{"compound": "Bi2Pb2S5", "system": "sheet", "method": "r2SCAN meta-GGA", "ionization potential [eV]": 6.31}
{"compound": "Ca2In2S5", "system": "sheet, 2L, θ = 180°, S atop S", "method": "DFT-LDA", "ionization potential [eV]": 5.77}
{"compound": "boron monoselenide", "system": "sheet, two monolayers in the same orientation, selenium above boron", "method": "HISS", "ionization potential [eV]": 6.36}
{"compound": "At2Pb", "system": "sheet, 2L, θ = 180°, At atop Pb", "method": "r²SCAN+rVV10+SOC", "ionization potential [eV]": 5.18}
{"compound": "HgSe2Sn", "system": "sheet", "method": "r²SCAN+rVV10", "remark": "doubtful", "ionization potential [eV]": 4.87}
{"compound": "HNbS2", "system": "sheet, two monolayers in the same orientation, sulfur above hydrogen", "method": "rev-vdW-DF2", "remark": "doubtful", "ionization potential [eV]": 6.38}
{"compound": "SSb2Se2", "system": "sheet, 2L, θ = 180°, Se atop Se", "method": "optB88-vdW", "ionization potential [eV]": 5.59}
{"compound": "CaMgSbI", "system": "sheet, two layers, parallel, I over Sb", "method": "r2SCAN meta-GGA", "ionization potential [eV]": 5.43}
{"compound": "GeSb2Se4", "system": "sheet", "method": "DFT-LDA", "remark": "doubtful", "ionization potential [eV]": 5.77}
{"compound": "silicon monophosphide", "system": "sheet, bilayer, 0° twist, P atop P", "method": "HSEsol", "ionization potential [eV]": 6.18}
{"compound": "germanium monophosphide", "system": "sheet, parallel-stacked bilayer with P directly above non-interfacial P", "method": "HSE06+D3", "ionization potential [eV]": 5.70}
{"compound": "AsGaSiTe", "system": "sheet, bilayer, 0° twist, Te atop Te", "method": "HSE12", "remark": "doubtful", "ionization potential [eV]": 5.99}
{"compound": "Mg2Ga2S5", "system": "sheet, two layers, parallel, S over a deeper S", "method": "MS0", "ionization potential [eV]": 5.77}
{"compound": "PbSeTeZn", "system": "sheet, two monolayers in the same orientation, selenium above zinc", "method": "DFT-LDA", "remark": "doubtful", "ionization potential [eV]": 5.63}
{"compound": "STeW", "system": "sheet, two monolayers in the same orientation, sulfur above tellurium", "method": "DFT-LDA", "remark": "doubtful", "ionization potential [eV]": 3.35}
{"compound": "GaAlSeS", "system": "sheet, two layers, parallel, Se over S", "method": "HSE06+D3", "remark": "doubtful", "ionization potential [eV]": 5.52}
{"compound": "nickel(IV) oxide", "system": "sheet, two monolayers in the same orientation, oxygen above nickel", "method": "HISS", "ionization potential [eV]": 10.48}
{"compound": "FI2La", "system": "sheet, 2L, θ = 180°, I atop F", "method": "r2SCAN meta-GGA", "ionization potential [eV]": 6.79}
{"compound": "At2Sn", "system": "sheet", "method": "rVV10", "ionization potential [eV]": 5.63}
{"compound": "gallium(II) selenide", "system": "sheet, bilayer, 0° twist, Se atop Se", "method": "MVS", "ionization potential [eV]": 6.17}
{"compound": "SiS2", "system": "sheet", "method": "DFT-LDA", "ionization potential [eV]": 6.60}
{"compound": "Bi2Po2S", "system": "sheet, 2L, θ = 180°, Po atop Po", "method": "rev-vdW-DF2", "ionization potential [eV]": 4.99}
{"compound": "S2Sb2Te", "system": "sheet, 2L, θ = 180°, S atop S", "method": "TASK", "ionization potential [eV]": 5.92}
{"compound": "S2SnZn", "system": "sheet", "method": "TASK", "remark": "doubtful", "ionization potential [eV]": 3.64}